Q: What does LDA give for a free-standing 2D crystal of TiPbPBr?
A: The magnetic moment per atom is 0.0 μB per atom.

Q: What does PBE give for MoReSe4 (molybdenum rhenium selenide) [P-6m2, no. 187]?
A: The magnetic moment per atom is 0.0 μB per atom.

Task: estimate the PBE+U result for Na2ZnCoF7 [Ima2].
Answer: magnetic moment per atom 0.0 μB per atom

Q: What does LAK give for Sm2ZnVO6 (samarium zinc vanadium oxide) [P4/mmm, no. 123]?
A: The magnetic moment per atom is 1.1 μB per atom.

Q: What does PBEsol give for Co5Ni2SiGe3 [P-6m2, no. 187]?
A: The magnetic moment per atom is 0.2 μB per atom.

Task: estimate the LDA result for Mn2Fe5PtB4 (manganese iron platinum boride) [Pm, no. 6] (remark: doubtful).
Answer: magnetic moment per atom 0.6 μB per atom

Task: estimate the PBE+U result for Cs2RbMnF7 (cesium rubidium manganese fluoride) [P4/mbm, no. 127].
Answer: magnetic moment per atom 0.3 μB per atom

Task: estimate the PBE result for Fe3CoPt3Ni5 intermetallic [Pmm2, no. 25].
Answer: magnetic moment per atom 1.3 μB per atom